Simulation summary

We ran an independent-particle absorption spectrum (r2SCAN+rVV10, shifted to HSE06's gap) on SbOF3 in P-1 and found that its birefringence at 589 nm is 0.101, its n(589 nm) is 1.64 and its calculated blueshift of the optical absorption onset from the electronic band gap is 0.51 eV.

We ran DD-RSH-CAM with spin-orbit coupling on Ga(NH2)F2 in Imm2 and found that its calculated electronic band gap is 9.4 eV.